Simulation summary

The W_Mo + C_i defect complex in Mo (Im3̄m, no. 229) (108-site supercell, 2.18 Å apart, sharing 4 host neighbours, C beside 5 Mo) was studied in r²SCAN (remark: not checked against measurements), where its binding energy (positive if they attract) equals -0.056 eV.
The H_i-O_i defect pair in Co (Fm3̄m, no. 225) (108-site supercell, 5.00 Å apart, sharing no host neighbours, H beside 6 Co, O beside 6 Co) was studied in PBEsol on rescaled r2SCAN geometries (remark: not checked against measurements), where its binding energy (positive if they attract) equals -0.010 eV.
Within r²SCAN, the defect pair of interstitial oxygen and off-center fluorine substituting for ruthenium in Ru (P6₃/mmc, no. 194) (96-site supercell) (remark: not checked against measurements; may include binding to the vacancy beside F; the interaction reaches far, so further shells and periodic images may matter) is found to have a binding energy (of the most stable configuration found, positive if they attract) of 2.151 eV.
Within RPBE on rescaled r2SCAN geometries, the H-O pair (interstitial H and interstitial O) in Al (Fm-3m) (108-site supercell, 2.22 Å apart, sharing 2 host neighbours, H beside 4 Al, O beside 4 Al) (remark: not checked against measurements) is found to have a binding energy (positive if they attract) of 0.123 eV.
Within r²SCAN, the Rh-N pair (Rh on Cu's site and interstitial N) in Cu (Fm-3m) (108-site supercell, 4.07 Å apart, sharing 1 host neighbour, N beside 6 Cu) (remark: not checked against measurements) is found to have a binding energy (positive if they attract) of 0.004 eV.